{"formula": "rhombohedral LaAlO3", "sg": "R-3c", "case": "Ca on Al's site", "xc": "r²SCAN", "distance from the Ca atom to its nearest neighbour, O (charge 0) [Å]": 2.11, "displacement of the Ca atom from the lattice site (charge 0) [Å]": 0.06, "distance from the Ca atom to its nearest neighbour, O (charge -1) [Å]": 2.13, "displacement of the Ca atom from the lattice site (charge -1) [Å]": 0.00}